DFT results

formula & symmetry & case & theory & calculated HOMO-LUMO gap [eV] \\
\hline
indium gallium aluminum arsenide (InGaAlAs$_3$) & Pm & neutral arsenic-on-gallium antisite defect (site 2 of 2), supercell of 24 atoms & WC & 0.000 \\